Simulation summary

| Crystal | Space group | System | Functional | Remark | Result |
|---|---|---|---|---|---|
| gallium nitride | - | beryllium substituting for gallium next to fluorine substituting for nitrogen (BeGa–FN), total magnetization (μB): 1 for q = 0, 0 for q = -1 | HISS | one charge is never the lowest (negative U); such values missed their lab check | FWHM at 0 K of the luminescence from hole capture by a centre of charge -1 0.48 eV |
| rutile TiO2 | P42/mnm | Ni on Ti's site, net spin 1 μB at charge -1 and 2 μB at charge -2 | DD-r²SCAN | depends on the cell's size; such values missed their lab check | luminescence band width at 0 K for capture of an electron by the defect with charge -1 0.57 eV |
| monoclinic hafnium oxide | - | carbon substituting for oxygen next to tin substituting for hafnium (CO–SnHf), oxygen site having 3 hafnium neighbours, mean distance 2.08 Å, excess of spin-up over spin-down worth 1 μB at charge +3 and 0 μB at charge +2 | hybrid DFT (HSE06) | it has rearranged away from the named sites; one charge is never the lowest (negative U); the host also self-traps holes; such values missed their lab check | FWHM at 0 K of the luminescence from hole capture by a centre of charge +2 0.53 eV |
| c-indium oxide | - | ruthenium substituting for indium (RuIn), indium site having 6 oxygen neighbours, mean distance 2.18 Å, excess of spin-up over spin-down worth 3 μB at charge +2 and 2 μB at charge +1 | HISS | such values missed their lab check | luminescence band width at 0 K for capture of an electron by the defect with charge +2 0.48 eV |
| indium phosphide | - | palladium substituting for indium (PdIn), total magnetization (μB): 2 for q = -1, 1 for q = -2 | DFT (r2SCAN) | the spin is unsure; one charge would lose its carrier to a band; such values missed their lab check | FWHM at 0 K of the luminescence from hole capture by a centre of charge -2 0.12 eV |
| beta-Ga2O3 | C2/m | N on O's site next to a vacancy of O, on the O site with 4 Ga neighbours at a mean 2.01 Å and the O site with 4 Ga neighbours at a mean 2.01 Å, net spin 1 μB at charge +2 and 0 μB at charge +1, in a metastable form at charge +2 | HISS | such values missed their lab check | luminescence band width at 0 K for capture of an electron by the defect with charge +2 0.57 eV |
| HfZrO4 | Pc | La on Zr's site, net spin 1 μB at charge 0 and 0 μB at charge -1 | HISS | the same atoms are lower as another defect; such values missed their lab check | luminescence band width at 0 K for capture of an electron by the defect with charge 0 0.69 eV |
| α-Al2O3 | R-3c | Mo on Al's site, net spin 0 μB at charge -3 and 1 μB at charge -4, in a metastable form at charge -3 | HISS | a lower electronic state was found; an unsure charge correction; such values missed their lab check | luminescence band width at 0 K for capture of an electron by the defect with charge -3 0.71 eV; FWHM at 0 K of the luminescence from hole capture by a centre of charge -4 0.70 eV |